Simulation summary

r2SCAN meta-GGA predicts that Ba$_{4}$I$_{5}$Cl$_{3}$ in Pm has a mean electronic relative permittivity of 3.604 and a long-wavelength refractive index (mean over directions) of 1.899. GGA-PBE predicts that In$_{4}$SiGe$_{3}$O$_{14}$ in R-3m has an elastic Debye temperature of 528.2 K.